{"formula": "triclinic Mn3 O32 P8 Zn9", "sg": "P-1", "xc": "r²SCAN+U", "bulk modulus divided by modulus of rigidity": 2.66, "longitudinal wave speed cL [km/s]": 5.56, "transverse sound velocity [km/s]": 2.79, "vm [km/s]": 3.13, "characteristic Debye temperature Θ [K]": 400, "amorphous limit of the lattice thermal conductivity [W/m·K]": 1.1}
{"formula": "monoclinic CH6MnN10", "sg": "P21/c", "xc": "r²SCAN+rVV10", "bulk modulus divided by modulus of rigidity": 2.17, "longitudinal wave speed cL [km/s]": 4.36, "transverse sound velocity [km/s]": 2.33, "vm [km/s]": 2.61, "characteristic Debye temperature Θ [K]": 355, "amorphous limit of the lattice thermal conductivity [W/m·K]": 1.1}
{"formula": "orthorhombic Ba5 Sb4", "sg": "Cmce", "xc": "r²SCAN+rVV10", "bulk modulus divided by modulus of rigidity": 1.99, "longitudinal wave speed cL [km/s]": 3.13, "transverse sound velocity [km/s]": 1.72, "vm [km/s]": 1.91, "characteristic Debye temperature Θ [K]": 166, "amorphous limit of the lattice thermal conductivity [W/m·K]": 0.31}
{"formula": "monoclinic Ge4 La3 Rh2", "sg": "C2/m", "xc": "r2SCAN", "remark": "metallic, and in good metals electrons carry most of the heat", "bulk modulus divided by modulus of rigidity": 2.01, "longitudinal wave speed cL [km/s]": 4.44, "transverse sound velocity [km/s]": 2.43, "vm [km/s]": 2.71, "characteristic Debye temperature Θ [K]": 286, "amorphous limit of the lattice thermal conductivity [W/m·K]": 0.65}
{"formula": "monoclinic Dy1 Mo1 O6 Sr2", "sg": "P21/c", "xc": "r²SCAN+U", "bulk modulus divided by modulus of rigidity": 2.11, "longitudinal wave speed cL [km/s]": 6.15, "transverse sound velocity [km/s]": 3.31, "vm [km/s]": 3.70, "characteristic Debye temperature Θ [K]": 458, "amorphous limit of the lattice thermal conductivity [W/m·K]": 1.2}
{"formula": "orthorhombic Ga1 Hf1 Ta2", "sg": "Cmcm", "xc": "r2SCAN", "remark": "metallic, and in good metals electrons carry most of the heat", "bulk modulus divided by modulus of rigidity": 2.88, "longitudinal wave speed cL [km/s]": 4.13, "transverse sound velocity [km/s]": 2.01, "vm [km/s]": 2.26, "characteristic Debye temperature Θ [K]": 254, "amorphous limit of the lattice thermal conductivity [W/m·K]": 0.65}
{"formula": "La6RuIr2Au", "sg": "R3", "xc": "r2SCAN", "remark": "metallic, and in good metals electrons carry most of the heat", "bulk modulus divided by modulus of rigidity": 2.64, "longitudinal wave speed cL [km/s]": 2.85, "transverse sound velocity [km/s]": 1.43, "vm [km/s]": 1.60, "characteristic Debye temperature Θ [K]": 152, "amorphous limit of the lattice thermal conductivity [W/m·K]": 0.32}
{"formula": "tetragonal Nb1 Ni4 P2", "sg": "P42/mnm", "xc": "r2SCAN", "remark": "metallic, and in good metals electrons carry most of the heat", "bulk modulus divided by modulus of rigidity": 2.47, "longitudinal wave speed cL [km/s]": 6.66, "transverse sound velocity [km/s]": 3.42, "vm [km/s]": 3.83, "characteristic Debye temperature Θ [K]": 504, "amorphous limit of the lattice thermal conductivity [W/m·K]": 1.5}
{"formula": "La3Gd5O12", "sg": "I212121", "xc": "r2SCAN", "bulk modulus divided by modulus of rigidity": 2.58, "longitudinal wave speed cL [km/s]": 5.40, "transverse sound velocity [km/s]": 2.73, "vm [km/s]": 3.06, "characteristic Debye temperature Θ [K]": 356, "amorphous limit of the lattice thermal conductivity [W/m·K]": 0.93}
{"formula": "orthorhombic Ni1 Pt5 Sc6", "sg": "Cmmm", "xc": "r2SCAN", "remark": "metallic, and in good metals electrons carry most of the heat", "bulk modulus divided by modulus of rigidity": 3.21, "longitudinal wave speed cL [km/s]": 4.41, "transverse sound velocity [km/s]": 2.07, "vm [km/s]": 2.33, "characteristic Debye temperature Θ [K]": 267, "amorphous limit of the lattice thermal conductivity [W/m·K]": 0.71}
{"formula": "tetragonal B1 P1 Ru2 Sr1", "sg": "I4mm", "xc": "r2SCAN", "remark": "metallic, and in good metals electrons carry most of the heat", "bulk modulus divided by modulus of rigidity": 1.64, "longitudinal wave speed cL [km/s]": 5.21, "transverse sound velocity [km/s]": 3.02, "vm [km/s]": 3.36, "characteristic Debye temperature Θ [K]": 386, "amorphous limit of the lattice thermal conductivity [W/m·K]": 0.93}
{"formula": "orthorhombic Co3 Ga1 Y4", "sg": "Pmm2", "xc": "r2SCAN", "remark": "metallic, and in good metals electrons carry most of the heat", "bulk modulus divided by modulus of rigidity": 2.91, "longitudinal wave speed cL [km/s]": 3.96, "transverse sound velocity [km/s]": 1.92, "vm [km/s]": 2.16, "characteristic Debye temperature Θ [K]": 231, "amorphous limit of the lattice thermal conductivity [W/m·K]": 0.56}
{"formula": "triclinic C8H10FeO4", "sg": "P-1", "xc": "r²SCAN+rVV10", "bulk modulus divided by modulus of rigidity": 1.72, "longitudinal wave speed cL [km/s]": 4.13, "transverse sound velocity [km/s]": 2.37, "vm [km/s]": 2.63, "characteristic Debye temperature Θ [K]": 377, "amorphous limit of the lattice thermal conductivity [W/m·K]": 1.1}
{"formula": "rhombohedral C1 S3 Te3 Y8", "sg": "R-3m", "xc": "r²SCAN+rVV10", "remark": "metallic, and in good metals electrons carry most of the heat", "bulk modulus divided by modulus of rigidity": 1.57, "longitudinal wave speed cL [km/s]": 5.06, "transverse sound velocity [km/s]": 2.97, "vm [km/s]": 3.29, "characteristic Debye temperature Θ [K]": 334, "amorphous limit of the lattice thermal conductivity [W/m·K]": 0.71}
{"formula": "tetragonal Mn2 Ta3 Ti1", "sg": "P4/mmm", "xc": "r2SCAN", "remark": "metallic, and in good metals electrons carry most of the heat", "bulk modulus divided by modulus of rigidity": 2.08, "longitudinal wave speed cL [km/s]": 5.19, "transverse sound velocity [km/s]": 2.81, "vm [km/s]": 3.13, "characteristic Debye temperature Θ [K]": 377, "amorphous limit of the lattice thermal conductivity [W/m·K]": 0.98}
{"formula": "orthorhombic Cs1 F2 H4 N1", "sg": "Pnma", "xc": "r2SCAN", "bulk modulus divided by modulus of rigidity": 2.15, "longitudinal wave speed cL [km/s]": 3.06, "transverse sound velocity [km/s]": 1.64, "vm [km/s]": 1.83, "characteristic Debye temperature Θ [K]": 234, "amorphous limit of the lattice thermal conductivity [W/m·K]": 0.65}
{"formula": "Y2Zn12Al5", "sg": "R-3m", "xc": "r2SCAN", "remark": "metallic, and in good metals electrons carry most of the heat", "bulk modulus divided by modulus of rigidity": 2.42, "longitudinal wave speed cL [km/s]": 4.83, "transverse sound velocity [km/s]": 2.49, "vm [km/s]": 2.79, "characteristic Debye temperature Θ [K]": 329, "amorphous limit of the lattice thermal conductivity [W/m·K]": 0.86}
{"formula": "tetragonal Cu2 In1 La1 Si1", "sg": "P4/nmm", "xc": "r2SCAN", "remark": "metallic, and in good metals electrons carry most of the heat", "bulk modulus divided by modulus of rigidity": 1.69, "longitudinal wave speed cL [km/s]": 4.89, "transverse sound velocity [km/s]": 2.81, "vm [km/s]": 3.12, "characteristic Debye temperature Θ [K]": 348, "amorphous limit of the lattice thermal conductivity [W/m·K]": 0.82}
{"formula": "hexagonal Bi5 La3 Y1", "sg": "P63/mcm", "xc": "r²SCAN+rVV10", "remark": "metallic, and in good metals electrons carry most of the heat", "bulk modulus divided by modulus of rigidity": 1.95, "longitudinal wave speed cL [km/s]": 3.25, "transverse sound velocity [km/s]": 1.80, "vm [km/s]": 2.00, "characteristic Debye temperature Θ [K]": 189, "amorphous limit of the lattice thermal conductivity [W/m·K]": 0.38}
{"formula": "orthorhombic Eu1 Hf1 S3", "sg": "Pnma", "xc": "r2SCAN", "bulk modulus divided by modulus of rigidity": 1.81, "longitudinal wave speed cL [km/s]": 4.64, "transverse sound velocity [km/s]": 2.61, "vm [km/s]": 2.91, "characteristic Debye temperature Θ [K]": 306, "amorphous limit of the lattice thermal conductivity [W/m·K]": 0.69}
{"formula": "tetragonal Fe4 Nb4 Si7", "sg": "I4/mmm", "xc": "r2SCAN", "remark": "metallic, and in good metals electrons carry most of the heat", "bulk modulus divided by modulus of rigidity": 1.51, "longitudinal wave speed cL [km/s]": 7.41, "transverse sound velocity [km/s]": 4.40, "vm [km/s]": 4.87, "characteristic Debye temperature Θ [K]": 613, "amorphous limit of the lattice thermal conductivity [W/m·K]": 1.6}
{"formula": "orthorhombic Ca1 Pt1 Si1 Zn2", "sg": "Imm2", "xc": "r2SCAN", "remark": "metallic, and in good metals electrons carry most of the heat", "bulk modulus divided by modulus of rigidity": 2.92, "longitudinal wave speed cL [km/s]": 4.30, "transverse sound velocity [km/s]": 2.08, "vm [km/s]": 2.34, "characteristic Debye temperature Θ [K]": 267, "amorphous limit of the lattice thermal conductivity [W/m·K]": 0.69}
{"formula": "Nd2Al3Ge4", "sg": "Cmce", "xc": "r2SCAN", "remark": "metallic, and in good metals electrons carry most of the heat", "bulk modulus divided by modulus of rigidity": 1.82, "longitudinal wave speed cL [km/s]": 4.74, "transverse sound velocity [km/s]": 2.67, "vm [km/s]": 2.97, "characteristic Debye temperature Θ [K]": 325, "amorphous limit of the lattice thermal conductivity [W/m·K]": 0.76}
{"formula": "SrCaSb2As2", "sg": "Pm", "xc": "r²SCAN+rVV10", "remark": "metallic, and in good metals electrons carry most of the heat", "bulk modulus divided by modulus of rigidity": 1.65, "longitudinal wave speed cL [km/s]": 3.87, "transverse sound velocity [km/s]": 2.24, "vm [km/s]": 2.49, "characteristic Debye temperature Θ [K]": 246, "amorphous limit of the lattice thermal conductivity [W/m·K]": 0.51}